rev-vdW-DF2 predicts that a two-dimensional crystal of alpha-SeSn (Pnma, No. 62) (4 monolayers) has a mean distance to the closest neighbouring atom of 2.764 Å, a z_max − z_min of the atomic positions of 20.42 Å and an avg. interlayer spacing of 5.828 Å.

PBE predicts that the (100) surface of Pb5SeTe4 (C2/m) (19.8 Å film) has a mean distance to the closest neighbouring atom of 3.091 Å, a geometric slab thickness excluding atomic radii of 18.63 Å and a shortest nearest-neighbor distance of 2.825 Å.

PBEsol predicts that the (110) face of CN4Nb5 (I4/m, No. 87) (film thickness 4.9 Å) has a mean distance to the closest neighbouring atom of 2.086 Å, a geometric slab thickness excluding atomic radii of 3.934 Å and a shortest nearest-neighbor distance of 2.044 Å.

PBE gives the (110) face of MoNiSi (F-43m, No. 216) (film thickness 9.9 Å) a mean distance to the closest neighbouring atom of 2.378 Å, a geometric slab thickness excluding atomic radii of 7.979 Å and a shortest nearest-neighbor distance of 2.325 Å.

PBEsol gives the (110) face of anatase O2Ti (film thickness 6.7 Å) a mean distance to the closest neighbouring atom of 1.842 Å, a geometric slab thickness excluding atomic radii of 5.575 Å and a shortest nearest-neighbor distance of 1.782 Å.

PBE+D3(BJ) gives a sheet of Mo3ReS5Te3 (Cm) (2 layers) a mean distance to the closest neighbouring atom of 2.471 Å, a z_max − z_min of the atomic positions of 10.07 Å and an avg. interlayer spacing of 6.410 Å.

LDA gives the (100) face of As3Ga2In (Imm2, No. 44) (film thickness 4.1 Å) a mean distance to the closest neighbouring atom of 2.420 Å, a geometric slab thickness excluding atomic radii of 2.568 Å and a shortest nearest-neighbor distance of 2.386 Å.

PBE gives the (110) surface of Ta2MoCo (Fm-3m) (6.7 Å film) a mean distance to the closest neighbouring atom of 2.652 Å, a geometric slab thickness excluding atomic radii of 4.398 Å and a shortest nearest-neighbor distance of 2.591 Å.

rev-vdW-DF2 predicts that a two-dimensional crystal of I3S2SbSn2 (Cmc21, No. 36) (1 monolayer) has a mean distance to the closest neighbouring atom of 2.759 Å, a z_max − z_min of the atomic positions of 8.133 Å, a lattice constant a of 4.218 Å and a b-axis length of 16.02 Å.

LDA predicts that the (100) surface of PrFe2GaSb (I4mm) (6.1 Å film) (remark: doubtful) has a mean distance to the closest neighbouring atom of 2.407 Å, a geometric slab thickness excluding atomic radii of 5.005 Å and a shortest nearest-neighbor distance of 2.122 Å.

rev-vdW-DF2 predicts that a sheet of CoBi2Se4 (R-3m) (2 layers) has a mean distance to the closest neighbouring atom of 2.703 Å, a z_max − z_min of the atomic positions of 22.50 Å and an avg. interlayer spacing of 12.61 Å.

PBE predicts that the (010) surface of Ti5C2N3 (Immm) (8.5 Å film) has a mean distance to the closest neighbouring atom of 2.062 Å, a geometric slab thickness excluding atomic radii of 6.545 Å and a shortest nearest-neighbor distance of 1.948 Å.

PBEsol predicts that the (10-10) surface of CdAl (R-3m) (5.1 Å film) has a mean distance to the closest neighbouring atom of 2.745 Å, a geometric slab thickness excluding atomic radii of 3.134 Å and a shortest nearest-neighbor distance of 2.701 Å.

PBEsol predicts that the (100) face of Ga3Ta2 (P4/m, No. 83) (film thickness 22.1 Å) has a mean distance to the closest neighbouring atom of 2.648 Å, a geometric slab thickness excluding atomic radii of 21.17 Å and a shortest nearest-neighbor distance of 2.595 Å.

PBE predicts that the (100) face of BiF3 (Pnma, No. 62) (film thickness 9.8 Å) has a mean distance to the closest neighbouring atom of 2.185 Å, a geometric slab thickness excluding atomic radii of 9.048 Å and a shortest nearest-neighbor distance of 2.086 Å.

PBEsol predicts that the (010) face of ordered GaAs0.2Sb0.8 (Cm, No. 8) (film thickness 4.3 Å) has a mean distance to the closest neighbouring atom of 2.532 Å, a geometric slab thickness excluding atomic radii of 2.921 Å and a shortest nearest-neighbor distance of 2.404 Å.

PBE gives the (100) face of Al2GaPtRu2 (Cmmm, No. 65) (film thickness 10.6 Å) a mean distance to the closest neighbouring atom of 2.591 Å, a geometric slab thickness excluding atomic radii of 8.869 Å and a shortest nearest-neighbor distance of 2.571 Å.

r²SCAN+D3(BJ) predicts that a two-dimensional crystal of Bi3SbTe6 (Cm, No. 8) (2 monolayers) has a mean distance to the closest neighbouring atom of 3.054 Å, a z_max − z_min of the atomic positions of 18.01 Å and an avg. interlayer spacing of 10.51 Å.

PBE predicts that the (100) surface of HfGeO4 (Cmmm) (13.1 Å film) has a mean distance to the closest neighbouring atom of 1.924 Å, a geometric slab thickness excluding atomic radii of 12.72 Å and a shortest nearest-neighbor distance of 1.801 Å.

PBEsol predicts that the (11-20) face of ferroelectric LiNbO3 (R3c, No. 161) (film thickness 7.7 Å) has a mean distance to the closest neighbouring atom of 1.878 Å, a geometric slab thickness excluding atomic radii of 7.936 Å and a shortest nearest-neighbor distance of 1.761 Å.

PBEsol gives the (100) face of Ni3Sn2 (Pnma, No. 62) (film thickness 3.5 Å) a mean distance to the closest neighbouring atom of 2.487 Å, a geometric slab thickness excluding atomic radii of 2.852 Å and a shortest nearest-neighbor distance of 2.389 Å.

PBEsol predicts that the (001) face of O6Ta2Zn (C2, No. 5) (film thickness 11.7 Å) has a mean distance to the closest neighbouring atom of 1.867 Å, a geometric slab thickness excluding atomic radii of 11.50 Å and a shortest nearest-neighbor distance of 1.788 Å.

PBEsol predicts that the (101) face of SiZr2 (I4/mcm, No. 140) (film thickness 6.2 Å) has a mean distance to the closest neighbouring atom of 2.703 Å, a geometric slab thickness excluding atomic radii of 4.588 Å and a shortest nearest-neighbor distance of 2.637 Å.

rev-vdW-DF2 gives a sheet of CoSBr (Pmmn) (4 layers) a mean distance to the closest neighbouring atom of 2.287 Å, a z_max − z_min of the atomic positions of 29.39 Å and an avg. interlayer spacing of 7.991 Å.